Computed values

Within r²SCAN+rVV10, NH4C2HO4 [P21/c] is found to have an elastic constant C46 of 6.3 GPa.
Within DFT (r2SCAN), monoclinic palladium selenate (PdSeO4) [C2/c, no. 15] is found to have an elastic constant C46 of 1.7 GPa.
trigonal YCuSeS [P3m1, no. 156] was studied in DFT (r2SCAN), where its density of states effective mass for electrons equals 3.3 mₑ, its NC (300 K) equals 1.5e+20 cm⁻³, its energy offset of the second conduction band from the first equals 1.74 eV, its effective mass of holes equals 0.71 mₑ, its mdh* equals 1.2 mₑ and its effective density of states for holes at T = 300 K equals 3.2e+19 cm⁻³.
triclinic PbInTiBr6 [P1, no. 1] was studied in r²SCAN+U+rVV10, where its net spin moment equals 0.1 μ_B/atom.